Within RPA@r2SCAN, Ti$_3$MoCo$_3$Al [P$\bar{6}$m2, no. 187] is found to have a formation energy of 0.03 eV per atom.
Within DFT-r2SCAN, GaS [R$\bar{3}$m, no. 166] is found to have a hole mass (harmonic mean over directions) of 0.529 m_e.
WAlF6 [Fm-3m] was studied in DFT-PBEsol, where its density of states within about 0.2 eV of the Fermi level equals 1.756 states/eV per atom.
HgInSbSe [R3m, no. 160] was studied in DFT-PBEsol (remark: without LO-TO splitting), where its highest zone-center phonon frequency equals 188 cm⁻¹.
Hg$_3$ZnTe$_4$ [Pc, no. 7] was studied in DFT-HSE06, where its calculated band gap equals 0.37 eV.
Within EV93, CaGeSe$_2$O$_8$ [R$\bar{3}$m, no. 166] is found to have a calculated smallest direct gap of 3.347 eV.
Within DFT-PBEsol, Ag$_3$P$_{11}$ [Cm, no. 8] (at 1.5 gigapascals) is found to have a mean electron effective mass of 0.45 electron masses.
InFeGaF$_6$ [C2, no. 5] (spiral order, spins rotating in 90° steps) was studied in DFT-PBEsol, where its largest spin moment on one atom equals 3.384 μB and its energy relative to the parallel start equals 0.536 meV per Fe atom.
Within optB86b-vdW, Ba2Ag4CuGe3 [P-4m2] (+0.5% biaxial strain in the (001) plane) (remark: doubtful) is found to have a density of states within about 0.2 eV of the Fermi level of 0.436 states/eV per atom.
C$_8$H$_8$Br$_4$ [P2$_1$/c, no. 14] (at 2 gigapascals) was studied in HSE06+D3(BJ), where its calculated smallest direct gap equals 4.550 eV and its hole mass (harmonic mean over directions) equals 1.252 m_e.
Ga$_5$Al$_3$As$_8$ [R3m, no. 160] (uniaxial strain ε = +0.5% along [11$\bar{2}$0]) was studied in DFT-PBEsol, where its volume equals 22.8 Å³ per atom.
V₃AuN [P4/mmm, tetragonal] (keeping the Mn₃AuN lattice) was studied in PBEsol+DMFT, where its largest lasting moment of a d shell in the paramagnet equals 0.451 μB, its largest instantaneous moment of a d shell equals 1.918 μB and its mass enhancement of the quasiparticles equals 1.511.